[r2SCAN+rVV10] triclinic C16H22Cl6F2N2Sn [P-1]: mean Bader basin volume (N) = 10.0 Å³, mean Bader basin volume (H) = 5.7 Å³, mean Bader basin volume (Sn) = 12.4 Å³, mean Bader basin volume (C) = 9.9 Å³, mean Bader basin volume (Cl) = 32.2 Å³, mean Bader basin volume (F) = 16.9 Å³
[r²SCAN] ThHg2Cd [Fm-3m]: unscreened plasma energy of free electrons = 4.85 eV, lowest plasmon = 9.12 eV, plasmonic quality −ε1/ε2 at 633 nm = 0.36, sunlight absorbed by an opaque piece = 32 %, daylight through a 10 nm film = 29 %, mean interband ε2 from 800 to 2500 nm = 43
[r²SCAN] Zr10Si7 [P-31m]: states at the Fermi level = 0.43 per eV per atom
[r2SCAN + spin-orbit coupling] orthorhombic Ta6CoRh5 [Immm]: orbital moments (spins along b, Co) = 0.064 μB, orbital moments (spins along a, Co) = 0.074 μB